Simulation summary

r2SCAN+rVV10 predicts that the reaction Si-H + HCl → Si-Cl + H2 of one molecule with one Si-H bond in hydrogenated amorphous silicon carbonitride (SiCN:H) with 39% H (modelled as Si36N22C28H54) (at one 1.5 Å bond picked for a low product, with the attacked Si bonded to 1 H, 1 N and 2 C, and the leaving H to 1 Si, in the product) (remark: the glass is a bond-switching model) has a partial charge of the attacked silicon from Bader analysis of 2.89 e and a QTAIM charge of the molecule's Cl atom of -0.78 e.

r2SCAN+rVV10 gives the reaction Si-O + HBr → Si-Br + H-O of one molecule with one Si-O bond in organosilicate glass (SiCOH) with two methyl groups to three Si (modelled as Si27C18O45H54) (at one 1.61 Å bond picked as typical, with the attacked Si bonded to 4 O, and the leaving O to 2 Si at an angle of 145° to the bond, at the transition state) (remark: the glass is a bond-switching model) a partial charge of the attacked silicon from Bader analysis of 3.14 e, a Bader charge on the leaving O atom of -1.51 e, a QTAIM charge of the molecule's Br atom of -0.67 e and an AIM charge on the hydrogen atom being transferred of 0.65 e.

r2SCAN+rVV10 gives the reaction Si-N + NH3 → Si-NH2 + H-N of one molecule with one Si-N bond in amorphous SiBCN with 8 at.% H (Si$_{28}$B$_{24}$N$_{54}$C$_8$H$_{10}$ model) (at one 1.75 Å bond picked as typical, with the attacked Si bonded to 4 N, and the leaving N to 3 Si at angles of 99° and 125° to the bond, at the transition state) (remark: the glass is a bond-switching model; the attacked bond doesn't fully break) a partial charge of the attacked silicon from Bader analysis of 3.11 e, a Bader charge on the leaving N atom of -2.09 e, a QTAIM charge of the molecule's N atom of -1.49 e and an AIM charge on the hydrogen atom being transferred of 0.40 e.

r2SCAN+rVV10 predicts that the reaction Si-H + H2O → Si-OH + H2 of one molecule with one Si-H bond in amorphous SiC:H with a hydrogen content of 42 at.% (simulation cell Si$_{40}$C$_{44}$H$_{60}$) (at one 1.49 Å bond picked for a low product, with the attacked Si bonded to 1 H and 3 C, and the leaving H to 1 Si, before the molecule comes) (remark: the glass is a bond-switching model) has a partial charge of the attacked silicon from Bader analysis of 2.74 e and a Bader charge on the leaving H atom of -0.67 e.